Simulation summary

GaN, F-vacancy pair (F_N–V_Ga), charge +2, spin 3/2, about Cs symmetry, nucleus: Ga with 4 N at 1.93 to 1.94 Å, 1.93 Å from the atom with the most spin, mean of 2 alike, the lower in isotropic coupling's size of 2 such by r2SCAN on HSE06 geometries (remark: a state with opposed spins is lower; the ground state is unsure; the isotropic part lacks core polarization; in a test radical the isotropic part was over 25% off the all-electron value) => A_iso(⁶⁹Ga) -37.1 MHz, axial hyperfine coupling constant b of ⁶⁹Ga (with A∥ = a + 2b) -0.32 MHz